Computed values

When an O atom (bonded to 1 In, 1 Ga and 1 Zn; 3.17 Å from the defect) at an O vacancy holding one H (charge -1; as H on metal; the missing O was bonded to 3 In; nearest metals In at 1.9 Å, In at 1.9 Å, In at 2.0 Å, Zn at 2.9 Å and Ga at 3.5 Å) in amorphous InGaZnO4 generated with a cooling rate of 3 K/ps is calculated with LAK on r2SCAN geometries (remark: such values missed their lab check; a learned potential made the glass; metals trap two of the electrons, and in HSE06 such forms are almost never as stable as charge +1; includes a lasting rearrangement of the glass), the ¹⁷O quadrupolar coupling constant C_Q is 3.70 MHz.